When tetragonal AgBa2O6Pt (I4/m, tetragonal) is calculated with DFT (r2SCAN), the electric field gradient Vzz at Ag is -4.60 ×10²¹ V/m², the electric field gradient asymmetry η at the silver nucleus is 0.02, the electric field gradient Vzz at Ba is -9.36 ×10²¹ V/m², the electric field gradient asymmetry η at the barium nucleus is 0.01, the absolute value of eQV_zz/h at the barium nucleus is 53.4 MHz and the maximum barium nuclear quadrupole resonance (NQR) frequency is 26.7 MHz.
We ran DFT (r2SCAN) on ZnNiCr4S8 (F-43m) and found that its E_f is -1.0 eV atom⁻¹.